First-principles data

r2SCAN gives Hf₆ZnGa₂ intermetallic (space group P6̄2m) an average DOS within approximately ±0.4 eV of the Fermi level of 0.832 states/eV per atom.
HSE06 predicts that Ag substituting for Cu (site 3 of 3) in Sr5Cu3 (space group Fmmm) (1 in 12) has an average DOS within approximately ±0.4 eV of the Fermi level of 0.586 states/eV per atom.